Simulation summary

At the DFT-HSE06 level, SrPb4Se4S [Immm] shows a density of 7.218 g/cm³, a mean distance to the nearest neighbour of 3.057 Å, a lattice constant a of 4.352 Å, a lattice constant b of 6.139 Å, a lattice constant c of 21.77 Å and a mean distance from Se to its 6 nearest neighbours of 3.085 Å.
At the PBEsol+U level, Sr2GdNbO6 [P21/c] shows a largest spin moment on one atom of 6.843 μB.
According to SevenNet-l3i5 (machine-learned potential), a neutral zinc vacancy in SrAuZn2Ga [I4mm] (25-atom host supercell, chemical potentials taken from the elemental phases) has a formation energy of 0.73 eV.
At the DFT-PBEsol level, UAsS [I4/mmm] shows a density of states within about 0.2 eV of the Fermi level of 1.644 states/eV per atom, a spin polarisation near the Fermi level of 74.92 % and a largest spin moment on one atom of 1.791 μB. As measured, UAsS (P4/nmm) has an ordered moment of 1.14 μB (for U, neutron diffraction).
At the DFT-HSE06 level, Li10CuAgO8 [C2/m] (remark: doubtful: two programs disagree under PBEsol) shows a calculated band gap of 2.81 eV.
According to mBEEF, Ta5RhPt4(101) [P4/mmm] (slab thickness = 11.1 Å) has a work function of 4.64 eV.
At the DFT (LDA) level, a (110) film of SrTl (about 8 Å thick) shows a density of states within about 0.2 eV of the Fermi level of 0.882 states/eV per atom.
According to DFT-r2SCAN, the (001) surface of Ta2Pt4Ni3 [C2/m] (15.1 Å film) has a density of states within about 0.2 eV of the Fermi level of 0.802 states/eV per atom.